DFT results

DFT (PBE) predicts that a neutral Ni-on-Fe antisite (site 1 of 2) in Fe2PdNiSb12 in P-1 (32-atom cell) has an average nearest-neighbor outward relaxation at the defect site of 0.044 Å and a largest atomic shift in the host crystal of 0.065 Å.
DFT (PBEsol) gives a neutral I vacancy (4-fold site) in Li4SrSe2I2 in P4/mmm (36-atom cell) an average nearest-neighbor outward relaxation at the defect site of -0.048 Å and a largest atomic shift in the host crystal of 0.111 Å.
DFT (PBEsol) predicts that neutral Va$_{Co}$ in CoNiCu in P3m1, no. 156 (supercell of 27 atoms) has an average nearest-neighbor outward relaxation at the defect site of -0.021 Å and a largest atomic shift in the host crystal of 0.053 Å.
PBE+D3(BJ) gives a neutral S vacancy (next to 3 W) in WMoS2Te2 in P3m1 (24-atom cell) an average nearest-neighbor outward relaxation at the defect site of -0.070 Å and a largest atomic shift in the host crystal of 0.082 Å.
rev-vdW-DF2 gives neutral Va$_{Te}$ in MoSeTe in P-3m1, no. 164 (supercell of 24 atoms) an average nearest-neighbor outward relaxation at the defect site of -0.060 Å and a largest atomic shift in the host crystal of 0.088 Å.
DFT (PBEsol) gives neutral Va$_{C}$ (site 1 of 3) in GeSi$_8$C$_3$ in P3m1, no. 156 (supercell of 36 atoms) an average nearest-neighbor outward relaxation at the defect site of -0.225 Å and a largest atomic shift in the host crystal of 1.452 Å.
DFT (PBEsol) gives neutral Va$_{P}$ in Al$_5$PAs$_4$ in R3m, no. 160 (supercell of 40 atoms) an average nearest-neighbor outward relaxation at the defect site of -0.177 Å and a largest atomic shift in the host crystal of 0.552 Å.
DFT (PBEsol) predicts that a neutral As vacancy in CdAs2O6 in P-31m (27-atom cell) has an average nearest-neighbor outward relaxation at the defect site of 0.080 Å and a largest atomic shift in the host crystal of 0.104 Å.
DFT (PBE) gives a neutral W vacancy (site 1 of 2) in MgZnW2O8 in P2 (24-atom cell) an average nearest-neighbor outward relaxation at the defect site of 0.207 Å and a largest atomic shift in the host crystal of 0.312 Å.
DFT (PBEsol) predicts that neutral Va$_{Pt}$ (site 1 of 2) in Pt$_3$Ag in Cmmm, no. 65 (+0.5% biaxial strain in the (110) plane, 32-atom supercell) has an average nearest-neighbor outward relaxation at the defect site of -0.032 Å and a largest atomic shift in the host crystal of 0.108 Å.
DFT (PBE) gives neutral Va$_{As}$ in In$_2$PAs in R3m, no. 160 (28-atom supercell under +3% (0001) biaxial strain ({111} of the parent cubic lattice)) an average nearest-neighbor outward relaxation at the defect site of -0.143 Å and a largest atomic shift in the host crystal of 0.343 Å.
PBE+D3(BJ) predicts that neutral Va$_{Sb}$ in rhombohedral Sb$_2$Se$_3$ (supercell of 35 atoms) has an average nearest-neighbor outward relaxation at the defect site of -0.005 Å and a largest atomic shift in the host crystal of 0.133 Å.
DFT (PBE) predicts that neutral Va$_{Sc}$ (site 3 of 3) in Sc$_5$N$_4$P in R-3m, no. 166 (supercell of 30 atoms) has an average nearest-neighbor outward relaxation at the defect site of 0.162 Å and a largest atomic shift in the host crystal of 0.168 Å.
DFT (PBEsol) gives neutral Va$_{As}$ in Al$_2$AsSb in P3m1, no. 156 (supercell of 36 atoms) an average nearest-neighbor outward relaxation at the defect site of -0.407 Å and a largest atomic shift in the host crystal of 1.201 Å.
DFT (PBEsol) predicts that neutral Va$_{Sb}$ in B$_2$AsSb in R3m, no. 160 (supercell of 28 atoms) has an average nearest-neighbor outward relaxation at the defect site of -0.090 Å and a largest atomic shift in the host crystal of 0.204 Å.
DFT (PBEsol) predicts that neutral Va$_{Mg}$ (6-fold site) in Mg$_3$P$_2$ in P-3m1, no. 164 (supercell of 30 atoms) has an average nearest-neighbor outward relaxation at the defect site of 0.132 Å and a largest atomic shift in the host crystal of 0.234 Å.
DFT (PBEsol) gives neutral Va$_{Ti}$ (next to 12 Co, 2 Nb and 2 Ti) in Ti$_3$NbCo$_8$ in P-4m2, no. 115 (supercell of 24 atoms) an average nearest-neighbor outward relaxation at the defect site of -0.033 Å and a largest atomic shift in the host crystal of 0.268 Å.
DFT (PBEsol) gives neutral Va$_{W}$ in WMo$_3$N$_4$ in P-6m2, no. 187 (supercell of 32 atoms) an average nearest-neighbor outward relaxation at the defect site of 0.030 Å and a largest atomic shift in the host crystal of 0.180 Å.
DFT (PBEsol) gives neutral Va$_{Hf}$ in HfN in P6$_3$/mmc, no. 194 (supercell of 36 atoms) an average nearest-neighbor outward relaxation at the defect site of 0.095 Å and a largest atomic shift in the host crystal of 0.098 Å.
DFT (PBEsol) gives neutral Va$_{Ba}$ in Ba$_2$CuO$_2$Br in R-3m, no. 166 (supercell of 24 atoms) an average nearest-neighbor outward relaxation at the defect site of 0.402 Å and a largest atomic shift in the host crystal of 0.402 Å.
PBE+D3(BJ) predicts that a neutral Bi-on-Te antisite (6-fold site) in Bi4S3Te3 in P-1 (30-atom cell) has an average nearest-neighbor outward relaxation at the defect site of -0.008 Å and a largest atomic shift in the host crystal of 0.066 Å.
DFT (PBE) predicts that a neutral Ge vacancy (site 1 of 2) in 4H-Ge in P63/mmc (under -3% of biaxial strain in the (0001) plane, 32-atom cell) has an average nearest-neighbor outward relaxation at the defect site of -0.430 Å and a largest atomic shift in the host crystal of 0.438 Å.
DFT (PBEsol) gives neutral Va$_{Si}$ (site 4 of 5) in GeSi$_5$N$_8$ in Pm, no. 6 (supercell of 28 atoms) an average nearest-neighbor outward relaxation at the defect site of 0.116 Å and a largest atomic shift in the host crystal of 0.170 Å.
DFT (r2SCAN) predicts that neutral Va$_{Mo}$ (next to 8 Mo) in Mo$_3$Re in P4/mmm, no. 123 (supercell of 32 atoms) has an average nearest-neighbor outward relaxation at the defect site of -0.017 Å and a largest atomic shift in the host crystal of 0.032 Å.
DFT (PBE) predicts that a neutral As-on-Sb antisite in Ga3As2Sb in Cm (30-atom cell) has an average nearest-neighbor outward relaxation at the defect site of -0.130 Å and a largest atomic shift in the host crystal of 0.136 Å.
DFT (PBEsol) predicts that a neutral Zr vacancy (next to 4 C and 2 N) in Zr4C3N in Pm-3m (32-atom cell) has an average nearest-neighbor outward relaxation at the defect site of 0.107 Å and a largest atomic shift in the host crystal of 0.128 Å.
DFT (PBE) gives neutral Ga$_{Al}$ in Ti$_2$GaAl in Cmmm, no. 65 (supercell of 32 atoms) an average nearest-neighbor outward relaxation at the defect site of 0.000 Å and a largest atomic shift in the host crystal of 0.025 Å.
DFT (LDA) gives the neutral S vacancy (site 2 of 2) in Ga$_2$InAlS$_6$ in R3, no. 146 (periodic cell with 30 atoms) an average nearest-neighbor outward relaxation at the defect site of -0.059 Å and a largest atomic shift in the host crystal of 1.003 Å.
DFT (r2SCAN) predicts that neutral Sn$_{Cd}$ in CdSnSi$_2$O$_6$ in C2/c, no. 15 (supercell of 40 atoms) has an average nearest-neighbor outward relaxation at the defect site of 0.170 Å and a largest atomic shift in the host crystal of 0.464 Å.
DFT (PBEsol) gives neutral Co$_{In}$ in Co$_3$InSnS$_2$ in R-3m, no. 166 (supercell of 28 atoms) an average nearest-neighbor outward relaxation at the defect site of -0.030 Å and a largest atomic shift in the host crystal of 0.045 Å.
DFT (r2SCAN) gives neutral Va$_{C}$ in Sc$_3$C$_2$F in P-3m1, no. 164 (supercell of 24 atoms) an average nearest-neighbor outward relaxation at the defect site of 0.076 Å and a largest atomic shift in the host crystal of 0.128 Å.
DFT (PBEsol) predicts that neutral Va$_{Fe}$ in L12 Pd$_3$Fe in Pm-3m, no. 221 (supercell of 32 atoms) has an average nearest-neighbor outward relaxation at the defect site of 0.003 Å and a largest atomic shift in the host crystal of 0.003 Å.